DFT results

At the LAK on r2SCAN geometries level, an O atom (bonded to 2 Ga and 1 Zn; 1.95 Å from the defect) at an O vacancy holding two H (charge +2; as one H on metal and a hydroxyl; the missing O was bonded to 2 In and 1 Ga; nearest metals Ga at 1.8 Å, In at 2.4 Å, Zn at 2.9 Å, In at 3.0 Å and In at 3.7 Å) in amorphous InGaZnO4 quenched at 270 K/ps (remark: such values missed their lab check; a learned potential made the glass; the sign means little, as η is near 1) shows a ¹⁷O C_Q of 3.04 MHz.